Computed values

- the reaction MoO2(acac)2* → MoO(acac)2* + O* on Mo(110) precovered with 3.4 C2H5 per nm², 1.75 nm² cell, acac: acetylacetonate: RPBE//rev-vdW-DF2 (remark: it binds differently on the clean surface) transition-state destabilization relative to the clean surface, both energies referenced to the gas (positive = less stable) 2.02 eV
- the reaction Co(CH3NC(CH3)NCH2)* → Co* + CH3NC(CH3)NCH2* on Co/Si-terminated CoSi(100) precovered with 6.8 SiCl per nm², 1.17 nm² cell: optB88-vdW//rev-vdW-DF2 (remark: the same calculation in rev-vdW-DF2 missed its lab check on clean surfaces' barriers; the layer has a lower arrangement that the search missed; the saddle has no imaginary mode on a rigid slab; the layer rearranges into a lower form than its reference; it binds differently on the clean surface) transition-state destabilization relative to the clean surface, both energies referenced to the gas (positive = less stable) -0.28 eV
- reaction Ni(CH2CHCH2)(Cp)* → Ni(Cp)* + CH2CHCH2* on Ni/Si-terminated NiSi(111) precovered with 2.6 Si per nm², 1.16 nm² cell: optB88-vdW//rev-vdW-DF2 (remark: the same calculation in rev-vdW-DF2 missed its lab check on clean surfaces' barriers; the clean surface was searched harder than the layer) transition-state destabilization relative to the clean surface, both energies referenced to the gas (positive = less stable) 0.06 eV
- reaction Ru(chd)(CO)3* → Ru(CO)3* + chd* on Ru(0001) precovered with 3.8 NH per nm², 1.59 nm² cell, chd: 1,3-cyclohexadiene: rev-vdW-DF2 (remark: this method missed its lab check on clean surfaces' barriers; the barrier may be too high, as the path starts above the reactants' lowest state; only an estimate, as no saddle converged; the clean surface's value is doubtful) transition-state destabilization relative to the clean surface, both energies referenced to the gas (positive = less stable) 1.29 eV